Calculations on the (100) surface of CdZn3Se4 (Amm2) (ending in Zn2Se2 over CdZnSe2, from the bulk band edges) with r²SCAN+rVV10 yield an E_vac − E_CBM of 4.44 eV.
With DFT (r2SCAN), we obtain for a FeRuO4(1 0 -1) slab (P21/c) (terminated by 2 O over FeRu, from the bulk band edges) an E_vac − E_CBM of 6.59 eV.
With hybrid DFT (HSE06), we obtain for a Ba2GeTe2S2(1 0 -4) slab (P21/m) (terminated by Ba0.5Te0.5 (out of Ba2GeTe2S2) over a half-occupied layer of Ba2GeTe2S2, Ba1.5GeTe1.5S2 (out of Ba2GeTe2S2) and Ba2GeTe2S2, from the bulk band edges) an E_vac − E_CBM of 2.12 eV.
Calculations on a Mg4P6ON12(1 0 0) slab (I-43m) (terminated by a half-occupied layer of P over Mg2N4, from the bulk band edges) with hybrid DFT (HSE06) yield an E_vac − E_CBM of 1.77 eV.